Calculated properties

At the GGA-PBE level, the (001) facet of quicksilver (space group Im-3m) (slab thickness = 7.6 Å) shows a calculated Eg^dir of 1.827 eV. According to PET-OMat-S (machine-learned potential), Cu3VSe2S2 (space group Cmm2) has a formation energy referenced to the P-43m phases of Cu3VSe4 and Cu3VS4 of -2.883 meV/atom. At the DFT-LDA level, substitutional Ga on the Ge site in Si7Ge (space group Cm) (sublattice concentration 1/4) shows a calculated ε(lowest unoccupied) − ε(highest occupied) of 0.000 eV. According to MACE-MPA-0 (machine-learned potential), a neutral vacancy on the In sublattice in magnesium indium aluminum oxide MgInAlO4 (space group Imma) (28 atoms per supercell, pure elements as reference) has a ΔEf of 7.6 eV. At the PBE+D3(BJ) level, substitutional Ti on the Hf site in CdI2-type hafnium(IV) selenide (sublattice concentration 1/9) shows a lattice constant a of 3.705 Å, a cell parameter along the c axis of 6.109 Å, an average distance from the dopant site to its 6 nearest neighbors of 2.586 Å and a volume change per atom of -1.514 %. According to MEAM (force field), the (10-10) facet of iron palladium (space group P63/mmc) (slab thickness = 7.0 Å) has a surface energy of 1.8 J m-2. At the r2SCAN meta-GGA level, the strontium calcium titanium oxide SrCaTi2O6 (space group Fm-3m) (remark: doubtful: the cell and its end members may not have kept one structure) shows a formation energy referenced to the Pm-3m phases of SrTiO3 and CaTiO3 of 2.747 meV/atom. According to GGA-PBEsol, the (11-20) facet of gallium aluminum oxide GaAlO3 (space group R3c) (slab thickness = 9.8 Å) has an electron affinity of 4.8 eV.